DFT results

HSE06 hybrid DFT run on ferroelectric orthorhombic HfO2, nearest-neighbor V(O)–C(O) pair, charge +3, spin 1/2, on the O site with 3 Hf at a mean 2.10 Å and the O site with 4 Hf at a mean 2.18 Å, about C1 symmetry, nucleus: Hf with 6 O at 2.03 to 2.22 Å and 1 C at 2.32 Å, 2.32 Å from the atom with the most spin (remark: the electron may be partly the host's own; the isotropic part lacks core polarization) finished: principal component of A(¹⁷⁷Hf) with the smallest absolute value = -7.48 MHz, ¹⁷⁷Hf A-tensor eigenvalue of intermediate magnitude = -14.0 MHz, ¹⁷⁷Hf A-tensor eigenvalue of largest magnitude = -14.3 MHz